Computed values

Compound  Space group  Case  Functional  Cell volume per atom [Å³/atom]
LiTiCu4  F-43m  -  PET-OMAD-S (machine-learned potential)  12.8
NiSnO3  #148  -0.75% uniaxial strain along [11-20]  PET-OMat-S (machine-learned potential)  11.5
Sr2CdO2ClBr  #107  -  MACE-MPA-0 (machine-learned potential)  21.5
tetragonal CHN  -  at 3 GPa  rVV10  10.4